DFT results

crystal  case  functional  remark  sliding barrier (out of AbBcA BcAaB stacking) [meV per unit cell]  sliding barrier per area (out of AbBcA BcAaB stacking) [meV/Å²]  sliding barrier (out of AbBcA CaBbC stacking) [meV per unit cell]
bilayer of α-In2Se3-type Al2Se3 (fourfold side up) on α-In2Se3-type Al2Se3 (fourfold side down) sliding from AbBcA BcAaB to AbBcA CaBbC stacking  atomic planes listed from the bottom, A/B/C for anions and a/b/c for cations  r²SCAN+rVV10  not checked against measurements; a change to the β form may be easier than sliding  16.76  1.378  10.70